Computed values

Calculations on titanium-site hafnium in TiRh3In2 (P4/mmm) (1 in 4) with SevenNet-0 (machine-learned potential) yield a ΔE_sub of -0.23 eV. Calculations on zirconium-site tungsten in ZrPt6Sn (P4/mmm) (1 in 4) with HSE06 yield a DOS within ~0.4 eV of EF of 0.292 states/eV per atom.